3C-carborundum (F-43m, #216), point defect I_C, charge +3, no free-carrier scattering, 1e20 defects/cm³ by HSE06 (partly with r2SCAN force constants) + T-matrix and Boltzmann transport (remark: the same calculation in r2SCAN missed its lab check on dopants that give free carriers; the defect's scattering is probably a little low; may not be converged in the phonon mesh; from a small supercell, whose images affect the defect strongly) => decrease in the lattice contribution to the thermal conductivity at 300 K 68 %, defect contribution to the thermal resistivity at 300 K 3.9 m K/kW
wurtzite AlN (P63mc), Y on Al's site, neutral, 1e20 defects/cm³, averaged over directions by PBEsol (partly with r2SCAN force constants) + T-matrix and Boltzmann transport (remark: the same calculation in r2SCAN missed its lab check) => decrease in the lattice contribution to the thermal conductivity at 300 K 61 %, defect contribution to the thermal resistivity at 300 K 4.9 m K/kW